Calculated properties

Si–Si bond cleavage by HF in water at the (100)-like SiHF-Si edge site of the H-terminated Si10 cage cluster, extra explicit waters: 3, etchant: 1 M, mechanism: associative; ωB97M-V/SMD//B3LYP-D4 (remark: this method missed its lab check); E_elec(RC) rel. to isolated reactants -22.3 kJ/mol; ΔE_elec of TS1 (Si–F formation, H transfer) vs. separated reactants -22.6 kJ/mol; ΔE_elec of the first intermediate (adduct) vs. separated reactants -29.2 kJ/mol; electronic energy of TS2 (Si–Si bond cleavage) relative to separated reactants 15.5 kJ/mol; electronic energy of IM2 (bond cleaved, new group attached to the centre) with respect to the isolated reactants 13.0 kJ/mol; electronic energy of the third saddle point (H transfer) relative to the separated-reactant limit 19.2 kJ/mol
the aqueous cleavage of the Si-O bond of Si(CH(CH3)2)(OH)2-OSiH3 (a cluster model of a low-k film or a silane's monolayer) by HF2⁻, 3 further explicit waters, etchant at 1 mol/L, associative path; ωB97M-V/SMD//B3LYP-D4 (remark: this method missed its lab check); E_elec(RC) rel. to isolated reactants -48.1 kJ/mol; electronic energy change from the separated reactants to the first transition state (forming the Si-F bond) -16.0 kJ/mol; electronic energy change on forming the intermediate adduct from the isolated reactants -24.9 kJ/mol; electronic energy of TS2 (Si-O bond cleavage and H transfer) relative to the separated reactants -19.9 kJ/mol; ΔE_elec of the product complex vs. separated reactants -51.7 kJ/mol
NH3-promoted Si–N hydrolysis of the silicon nitride model cluster Si(NH2)3-N(SiH3)2 in water, extra explicit waters: 3, etchant: 1 M, mechanism: associative; ωB97M-V/SMD//B3LYP-D4 (remark: this method missed its lab check); E_elec(RC) rel. to isolated reactants -42.0 kJ/mol; ΔE_elec of TS1 (Si–O formation, H transfer) vs. separated reactants -5.7 kJ/mol; ΔE_elec of the first intermediate (adduct) vs. separated reactants -19.6 kJ/mol; relative electronic energy of TS2 (H transfer, separated reactants as zero) -5.8 kJ/mol; ΔE_elec of INT2 (adduct) vs. separated reactants -67.8 kJ/mol; electronic energy of TS3 (2 H transfers) relative to the separated reactants -24.3 kJ/mol
aqueous Ge(GeH3)2(OH)-SiH3 + F⁻ reaction (Ge–Si cleavage, SiGe cluster model), 3 additional explicit water molecules, 1 M etchant, direct pathway without adduct formation; ωB97M-V/SMD//B3LYP-D4 (remark: this method missed its lab check); E_elec(RC) rel. to isolated reactants -44.3 kJ/mol; ΔE_elec of the intermediate (bond ruptured, new substituent on the central atom) relative to infinitely separated reactants 71.0 kJ/mol; relative electronic energy of TS2 (H transfer, separated reactants as zero) 87.8 kJ/mol; ΔE_elec of the product complex vs. separated reactants -11.9 kJ/mol
HF-induced Si–H bond breaking in the SiGe model cluster Si(GeH3)2(OH)–H in water, extra explicit waters: 3, etchant: 1 M, mechanism: associative; ωB97M-V/SMD//B3LYP-D4 (remark: this method missed its lab check); E_elec(RC) rel. to isolated reactants -37.6 kJ/mol; relative electronic energy of TS1 (Si–F formation and 2 H transfers, separated reactants taken as zero) 2.6 kJ/mol; electronic energy change on forming the intermediate adduct from the isolated reactants -6.8 kJ/mol; ΔE_el(TS2, Si–H cleavage + H transfer) vs. separated reactants 22.7 kJ/mol; ΔE_elec of the product complex vs. separated reactants -104.1 kJ/mol
H3PO4-promoted Si–N hydrolysis of the silicon nitride model cluster Si(OH)3-NHSiH3 in water, extra explicit waters: 3, etchant: 1 M, mechanism: associative; ωB97M-V/SMD//B3LYP-D4 (remark: this method missed its lab check); E_elec(RC) rel. to isolated reactants -53.4 kJ/mol; electronic energy change from the separated reactants to the first transition state (forming the Si-O bond) -36.1 kJ/mol; ΔE_elec of the first intermediate (adduct) vs. separated reactants -53.3 kJ/mol; relative electronic energy of TS2 (H transfer, separated reactants as zero) -47.1 kJ/mol; ΔE_elec of INT2 (adduct) vs. separated reactants -57.8 kJ/mol; electronic energy of the silicon–nitrogen bond cleavage transition state (TS3) referenced to the infinitely separated reactants -39.7 kJ/mol
the aqueous cleavage of the Si-N bond of Si(NH2)3-N(SiH3)2 (a cluster model of silicon nitride) by NH3, 3 further explicit waters, etchant at 1 mol/L, associative path; ωB97M-V/SMD//B3LYP-D4 (remark: this method missed its lab check); E_elec(RC) rel. to isolated reactants -40.6 kJ/mol; ΔE_elec of TS1 (Si–O formation, H transfer) vs. separated reactants 38.2 kJ/mol; ΔE_elec of the first intermediate (adduct) vs. separated reactants -65.0 kJ/mol; TS2 electronic energy referenced to the free reactants (Si-N bond-forming step) -6.7 kJ/mol; ΔE_elec of INT2 (adduct) vs. separated reactants -20.5 kJ/mol; E_el(TS3, Si–N breaking and H transfer) − E_el(separated reactants) 33.3 kJ/mol
oxidation reaction between aqueous ethaneperoxoic acid and the silicon-germanium bond of Si(OSiH3)3-GeH3 (cluster representation of SiGe with its native oxide on top), 1 M etchant, +3 explicit H2O, multi-step oxidation; ωB97M-V/SMD//B3LYP-D4 (remark: this method missed its lab check); E_elec(RC) rel. to isolated reactants -40.6 kJ/mol; ΔE_elec of TS1 (Si–O formation, H transfer) vs. separated reactants 5.1 kJ/mol; electronic energy change on forming the intermediate adduct from the isolated reactants -3.5 kJ/mol; electronic energy of the second transition state relative to the separated reactants (Ge-O forms, Si-Ge breaks, O-O breaks and 2 H transfers) 11.1 kJ/mol; ΔE_elec of the product complex vs. separated reactants -527.4 kJ/mol
aqueous Si-O scission with OH⁻ as the etching species (Si(OH)2F-OSi(OH)3 cluster for SiO2), extra explicit waters: 6, etchant: 1 M, mechanism: associative; ωB97M-V/SMD//B3LYP-D4 (remark: this method missed its lab check); E_elec(RC) rel. to isolated reactants -125.2 kJ/mol; ΔE_elec of TS1 (Si–O formation, H transfer) vs. separated reactants -93.2 kJ/mol; electronic energy change on forming the intermediate adduct from the isolated reactants -140.3 kJ/mol; relative electronic energy of TS2 (Si-O scission, separated reactants as zero) -87.0 kJ/mol; ΔE_elec of the product complex vs. separated reactants -114.1 kJ/mol
aqueous cleavage of the Si-O bond of Si(OH)-O at a corner of the prism Si6O9, on the edge between its two triangles, whose other corners bear H (a cluster model of SiO2) by F⁻, extra explicit waters: 3, etchant: 1 M, mechanism: associative; ωB97M-V/SMD//B3LYP-D4 (remark: this method missed its lab check); E_elec(RC) rel. to isolated reactants -59.5 kJ/mol; electronic energy change from the separated reactants to the first transition state (forming the Si-F bond) -40.3 kJ/mol; electronic energy change on forming the intermediate adduct from the isolated reactants -67.7 kJ/mol; relative electronic energy of TS2 (Si-O scission, separated reactants as zero) -18.7 kJ/mol; ΔE_elec of the product complex vs. separated reactants -55.0 kJ/mol
splitting of the silicon model compound Si(SiH3)2(OH)-SiH3 at the Si-Si bond by the HF2⁻ anion in water, extra explicit waters: 6, etchant: 1 M, mechanism: associative; ωB97M-V/SMD//B3LYP-D4 (remark: this method missed its lab check); E_elec(RC) rel. to isolated reactants -31.5 kJ/mol; electronic energy change from the separated reactants to the first transition state (forming the Si-F bond) 4.1 kJ/mol; electronic energy change on forming the intermediate adduct from the isolated reactants -10.8 kJ/mol; electronic energy of the second transition state relative to the separated reactants (Si-Si breaks and H transfer) 40.3 kJ/mol; ΔE_elec of the product complex vs. separated reactants -142.3 kJ/mol
aqueous Ge–Ge bond scission in the Ge model cluster GeF3–GeH3 by HF, extra explicit waters: 3, etchant: 1 M, mechanism: associative; ωB97M-V/SMD//B3LYP-D4 (remark: this method missed its lab check); E_elec(RC) rel. to isolated reactants -20.8 kJ/mol; ΔE_elec of TS1 (Ge–F formation, H transfer) vs. separated reactants -20.9 kJ/mol; electronic energy change on forming the intermediate adduct from the isolated reactants -43.1 kJ/mol; electronic energy of the second transition state relative to the separated reactants (Ge-O forms, Ge-Ge breaks and H transfer) 132.4 kJ/mol; ΔE_elec of the product complex vs. separated reactants -27.5 kJ/mol
cleavage by aqueous HCl of the Zr–N bond in a ZrF3-NHZr(OH)3 cluster modeling the oxidized surface of zirconium nitride, explicit solvation by 3 extra waters, 1 molar etchant in preassociated form, bond from metal to entering group formed first; ωB97M-V/SMD//B3LYP-D4 (remark: this method missed its lab check; includes the metal's uptake of water; the metal may hold too few waters; forms with a further bridge, which can be much lower, were left out); E_elec(RC) rel. to isolated reactants -254.5 kJ/mol; electronic energy change from the separated reactants to the first transition state (forming the Zr-Cl bond) -237.5 kJ/mol; E_el(intermediate) − E_el(separated reactants) with the bond intact and a new non-H2O ligand on the metal -279.0 kJ/mol; relative electronic energy of TS2 (Zr-N scission, separated reactants as zero) -213.3 kJ/mol; ΔE_elec of the product complex vs. separated reactants -316.5 kJ/mol
breaking of the Ga-O bond in [Ga(OH)3-OSi(OH)3]⁻ (a model cluster for gallium silicate) by HF in aqueous solution, 3 added explicit waters, c(etchant) = 1 mol/L, via initial addition of the new group to the metal; ωB97M-V/SMD//B3LYP-D4 (remark: this method missed its lab check; includes the metal's uptake of water; the metal may hold too few waters; forms with a further bridge, which can be much lower, were left out); E_elec(RC) rel. to isolated reactants -82.2 kJ/mol; electronic energy change from the separated reactants to the first transition state (forming the Ga-F bond) -54.0 kJ/mol; ΔE_elec(separated reactants → IM1, bond unbroken, new metal-bound group other than H2O) -94.9 kJ/mol; electronic energy ΔE of the second TS (transfer of 2 H) measured from the separated reactants -38.3 kJ/mol; second-intermediate electronic energy (bond not yet cleaved, incoming non-water group coordinated to the metal, zero at infinitely separated reactants) -67.2 kJ/mol; electronic energy of the gallium–oxygen bond cleavage transition state (TS3) referenced to the infinitely separated reactants -61.5 kJ/mol
Si-H scission by HF2⁻ (aq., Si(GeH3)2(SiH3)-H cluster for SiGe), extra explicit waters: 3, etchant: 1 M, mechanism: associative; ωB97M-V/SMD//B3LYP-D4 (remark: this method missed its lab check); E_elec(RC) rel. to isolated reactants -23.4 kJ/mol; relative electronic energy of TS1 (Si–F formation and 2 H transfers, separated reactants taken as zero) 9.9 kJ/mol; electronic energy change on forming the intermediate adduct from the isolated reactants 2.6 kJ/mol; ΔE_el(TS2, Si–H cleavage + H transfer) vs. separated reactants 32.6 kJ/mol; ΔE_elec of the product complex vs. separated reactants -74.3 kJ/mol
aqueous cleavage of the Si-O bond of Si(OH)-O at a corner of the cube Si8O12, whose other corners bear H (a cluster model of SiO2) by water, associative mechanism, in pure water, 3 extra water molecules treated explicitly; ωB97M-V/SMD//B3LYP-D4 (remark: this method missed its lab check); E_elec(RC) rel. to isolated reactants -37.1 kJ/mol; electronic energy change from the separated reactants to the first transition state (forming the Si-O bond) 2.8 kJ/mol; electronic energy change on forming the intermediate adduct from the isolated reactants -1.4 kJ/mol; E_el(TS2, Si–O breaking and 4 H transfers) − E_el(separated reactants) 45.7 kJ/mol; ΔE_elec of the product complex vs. separated reactants -35.0 kJ/mol
the aqueous oxidation of the Si-Si bond of Si(OH)3-SiH3 (a cluster model of silicon) by H2O2, 6 further explicit waters, etchant at 1 mol/L, multistep oxidation; ωB97M-V/SMD//B3LYP-D4 (remark: this method missed its lab check); E_elec(RC) rel. to isolated reactants -48.6 kJ/mol; ΔE_elec of TS1 (Si–O formation, H transfer) vs. separated reactants 8.7 kJ/mol; electronic energy change on forming the intermediate adduct from the isolated reactants -1.2 kJ/mol; electronic energy of the second transition state relative to the separated reactants (Si-O forms, Si-Si breaks, O-O breaks and 2 H transfers) 30.3 kJ/mol; ΔE_elec of the product complex vs. separated reactants -603.5 kJ/mol
the aqueous cleavage of the Zr-O bond of Zr(OH)2F-OZr(OH)3 (a cluster model of ZrO2) by HCl, 3 further explicit waters, etchant at 1 mol/L, its parts already together, a path on which the metal first binds the new group; ωB97M-V/SMD//B3LYP-D4 (remark: this method missed its lab check; includes the metal's uptake of water; the metal may hold too few waters; forms with a further bridge, which can be much lower, were left out); E_elec(RC) rel. to isolated reactants -171.8 kJ/mol; electronic energy change from the separated reactants to the first transition state (forming the Zr-Cl bond) -158.8 kJ/mol; E_el(intermediate) − E_el(separated reactants) with the bond intact and a new non-H2O ligand on the metal -192.3 kJ/mol; relative electronic energy of TS2 (Zr-O scission, separated reactants as zero) -137.5 kJ/mol; ΔE_elec of the product complex vs. separated reactants -153.1 kJ/mol
the aqueous cleavage of the Y-O bond of YCl2(H2O)-OY(OH)2(H2O) (a cluster model of Y2O3) by HF2⁻, 3 further explicit waters, etchant at 1 mol/L, a path on which the metal first binds the new group; ωB97M-V/SMD//B3LYP-D4 (remark: this method missed its lab check; includes the metal's uptake of water; the metal may hold too few waters; forms with a further bridge, which can be much lower, were left out); E_elec(RC) rel. to isolated reactants -199.7 kJ/mol; electronic energy change from the separated reactants to the first transition state (forming the Y-F bond) -189.1 kJ/mol; ΔE_elec(separated reactants → IM1, bond unbroken, new metal-bound group other than H2O) -234.2 kJ/mol; TS2 electronic energy referenced to the free reactants (Y-F bond-forming step) -197.5 kJ/mol; second-intermediate electronic energy (bond not yet cleaved, incoming non-water group coordinated to the metal, zero at infinitely separated reactants) -251.0 kJ/mol; electronic energy of TS3 (2 H transfers) relative to the separated reactants -197.5 kJ/mol
aqueous cleavage of the Hf-O bond of Hf(OH)3-OAl(OH)2(H2O) (a cluster model of doped or mixed HfO2) by HF, 3 added explicit waters, c(etchant) = 1 mol/L, via initial addition of the new group to the metal; ωB97M-V/SMD//B3LYP-D4 (remark: this method missed its lab check; includes the metal's uptake of water; the metal may hold too few waters; forms with a further bridge, which can be much lower, were left out); E_elec(RC) rel. to isolated reactants -142.4 kJ/mol; electronic energy change from the separated reactants to the first transition state (forming the Hf-F bond) -124.2 kJ/mol; E_el(intermediate) − E_el(separated reactants) with the bond intact and a new non-H2O ligand on the metal -194.8 kJ/mol; relative electronic energy of TS2 (Hf-O scission, separated reactants as zero) -154.4 kJ/mol; ΔE_elec of the product complex vs. separated reactants -178.5 kJ/mol
aqueous cleavage of the Ti-N bond of Ti(NH2)3-NHTi(NH2)3 (a cluster model of a nitrogen-rich nitride of Ti) by HCl, 3 extra explicit H2O, [preassociated etchant] = 1 M, direct route, no adduct; ωB97M-V/SMD//B3LYP-D4 (remark: this method missed its lab check; includes the metal's uptake of water; the metal may hold too few waters; forms with a further bridge, which can be much lower, were left out); E_elec(RC) rel. to isolated reactants -373.8 kJ/mol; electronic energy of the transition state relative to the separated reactants (Ti-Cl forms and Ti-N breaks) -322.7 kJ/mol; ΔE_elec of the product complex vs. separated reactants -363.7 kJ/mol
wet-etch step in which HF in water breaks the Si-C bond of the SiC or SiCO model cluster Si(OH)3-C(SiH3)3, extra explicit waters: 3, etchant: 1 M, mechanism: associative; ωB97M-V/SMD//B3LYP-D4 (remark: this method missed its lab check); E_elec(RC) rel. to isolated reactants -37.6 kJ/mol; electronic energy change from the separated reactants to the first transition state (forming the Si-F bond) -1.4 kJ/mol; ΔE_elec of the first intermediate (adduct) vs. separated reactants -23.3 kJ/mol; electronic energy of IM2 (bond cleaved, new group attached to the centre) with respect to the isolated reactants 50.8 kJ/mol; electronic energy of TS3 (3 H transfers) relative to the separated reactants 57.1 kJ/mol; ΔE_elec of the product complex vs. separated reactants -127.1 kJ/mol
the aqueous cleavage of the Si-O bond of Si(OH)3-OSi(OH)3 (a cluster model of SiO2) by water, no further explicit waters, etchant at 1 mol/L, associative path; ωB97M-V/SMD//B3LYP-D4 (remark: this method missed its lab check); E_elec(RC) rel. to isolated reactants -32.0 kJ/mol; electronic energy change from the separated reactants to the first transition state (forming the Si-O bond) 51.9 kJ/mol; electronic energy change on forming the intermediate adduct from the isolated reactants 45.3 kJ/mol; electronic energy of TS2 (Si-O bond cleavage and H transfer) relative to the separated reactants 97.3 kJ/mol; ΔE_elec of the product complex vs. separated reactants -14.3 kJ/mol
the aqueous cleavage of the Ti-N bond of Ti(OH)3-NHTi(OH)3 (a cluster model of the oxidised surface of a nitride of Ti) by two HF, 3 further explicit waters, etchant at 1 mol/L, its parts already together, a path on which the metal first binds the new group; ωB97M-V/SMD//B3LYP-D4 (remark: this method missed its lab check; includes the metal's uptake of water; the metal may hold too few waters; forms with a further bridge, which can be much lower, were left out); E_elec(RC) rel. to isolated reactants -120.5 kJ/mol; ΔE_elec of TS1 (Ti–F formation, H transfer) vs. separated reactants -108.2 kJ/mol; ΔE_elec(separated reactants → IM1, bond unbroken, new metal-bound group other than H2O) -159.4 kJ/mol; TS2 electronic energy referenced to the free reactants (Ti-F bond-forming step) -148.7 kJ/mol; second-intermediate electronic energy (bond not yet cleaved, incoming non-water group coordinated to the metal, zero at infinitely separated reactants) -187.1 kJ/mol; ΔE_elec of the product complex vs. separated reactants -222.8 kJ/mol
aqueous Ge–Si scission in a Ge(SiH3)(OH)2-SiH3 cluster used to model SiGe (H2O as the attacking species, F⁻ as the assisting anion), extra explicit waters: 3, etchant: 1 M, mechanism: associative; ωB97M-V/SMD//B3LYP-D4 (remark: this method missed its lab check); E_elec(RC) rel. to isolated reactants -50.9 kJ/mol; relative electronic energy of TS1 (Ge–O formation and 3 H transfers, separated reactants taken as zero) 31.4 kJ/mol; ΔE_elec of the first intermediate (adduct) vs. separated reactants 13.7 kJ/mol; relative electronic energy of TS2 (Ge-Si scission, separated reactants as zero) 68.8 kJ/mol; electronic energy of IM2 (bond cleaved, new group attached to the centre) with respect to the isolated reactants 70.5 kJ/mol; electronic energy of TS3 (2 H transfers) relative to the separated reactants 83.4 kJ/mol
Si–C bond-breaking reaction of SiF3-CH2SiH3 (a cluster modeling SiC or SiCO) with HF2⁻ in water, extra explicit waters: 3, etchant: 1 M, mechanism: associative; ωB97M-V/SMD//B3LYP-D4 (remark: this method missed its lab check); E_elec(RC) rel. to isolated reactants -26.3 kJ/mol; electronic energy change from the separated reactants to the first transition state (forming the Si-F bond) -28.4 kJ/mol; ΔE_elec of the first intermediate (adduct) vs. separated reactants -67.3 kJ/mol; electronic energy of the second transition state relative to the separated reactants (Si-F forms and H transfer) -43.7 kJ/mol; ΔE_elec of INT2 (adduct) vs. separated reactants -61.2 kJ/mol; electronic energy of the third transition state relative to the separated reactants (Si-C breaks and 3 H transfers) 39.5 kJ/mol
Si–C scission (cluster: SiF3-CH3, model for: low-k OSG, etchant: aq. OH⁻), extra explicit waters: 4, etchant: 1 M, mechanism: associative; ωB97M-V/SMD//B3LYP-D4 (remark: this method missed its lab check); E_elec(RC) rel. to isolated reactants -17.1 kJ/mol; ΔE_elec of TS1 (Si–O formation, H transfer) vs. separated reactants -17.4 kJ/mol; ΔE_elec of the first intermediate (adduct) vs. separated reactants -119.6 kJ/mol; TS2 electronic energy referenced to the free reactants (Si-O bond-forming step) -73.0 kJ/mol; ΔE_elec of INT2 (adduct) vs. separated reactants -76.8 kJ/mol; E_el(TS3, Si–C breaking and H transfer) − E_el(separated reactants) 34.6 kJ/mol
Si-N bond breaking by H3PO4(aq) in SiCN modeled as a Si(OH)3-NHCH3 cluster, extra explicit waters: 3, etchant: 1 M, mechanism: associative; ωB97M-V/SMD//B3LYP-D4 (remark: this method missed its lab check); E_elec(RC) rel. to isolated reactants -95.0 kJ/mol; electronic energy change from the separated reactants to the first transition state (forming the Si-O bond) -85.8 kJ/mol; electronic energy change on forming the intermediate adduct from the isolated reactants -123.7 kJ/mol; electronic energy of TS2 (Si-N bond cleavage and H transfer) relative to the separated reactants -81.5 kJ/mol; ΔE_elec of the product complex vs. separated reactants -154.7 kJ/mol
the aqueous cleavage of the Si-Si bond of SiH(OSiH3)(SiH3)-SiH3 (a cluster model of silicon's native oxide) by HF, 3 further explicit waters, etchant at 1 mol/L, associative path; ωB97M-V/SMD//B3LYP-D4 (remark: this method missed its lab check); E_elec(RC) rel. to isolated reactants -20.3 kJ/mol; relative electronic energy of TS1 (Si–F formation and 2 H transfers, separated reactants taken as zero) -4.4 kJ/mol; electronic energy change on forming the intermediate adduct from the isolated reactants -12.1 kJ/mol; electronic energy of the second transition state relative to the separated reactants (Si-Si breaks and 2 H transfers) 37.8 kJ/mol; ΔE_elec of the product complex vs. separated reactants -129.4 kJ/mol
aqueous cleavage of the Si-Si bond of Si(OSiH3)(SiH3)(OH)-SiH3 (a cluster model of silicon with oxygen) by HF, extra explicit waters: 3, etchant: 1 M, mechanism: associative; ωB97M-V/SMD//B3LYP-D4 (remark: this method missed its lab check); E_elec(RC) rel. to isolated reactants -31.6 kJ/mol; relative electronic energy of TS1 (Si–F formation and 2 H transfers, separated reactants taken as zero) -10.1 kJ/mol; electronic energy change on forming the intermediate adduct from the isolated reactants -17.2 kJ/mol; electronic energy of the second transition state relative to the separated reactants (Si-Si breaks and 3 H transfers) 13.5 kJ/mol; ΔE_elec of the product complex vs. separated reactants -165.0 kJ/mol
the aqueous cleavage of the Si-O bond of Si(CH3)(OH)2-OSiH3 (a cluster model of a low-k organosilicate) by NH3, 3 further explicit waters, etchant at 1 mol/L, associative path; ωB97M-V/SMD//B3LYP-D4 (remark: this method missed its lab check); E_elec(RC) rel. to isolated reactants -40.7 kJ/mol; electronic energy change from the separated reactants to the first transition state (forming the Si-N bond) -9.4 kJ/mol; electronic energy change on forming the intermediate adduct from the isolated reactants -24.4 kJ/mol; relative electronic energy of TS2 (Si-O scission, separated reactants as zero) 36.5 kJ/mol; ΔE_elec of the product complex vs. separated reactants 12.0 kJ/mol
Ge(SiH3)F2-H + HO2⁻ reaction (Ge-H oxidation in water, cluster model of SiGe), 1 M etchant, +3 explicit H2O, multi-step oxidation; ωB97M-V/SMD//B3LYP-D4 (remark: this method missed its lab check); E_elec(RC) rel. to isolated reactants -41.3 kJ/mol; electronic energy change on forming the intermediate adduct from the isolated reactants -95.8 kJ/mol; ΔE_elec of the product complex vs. separated reactants -504.7 kJ/mol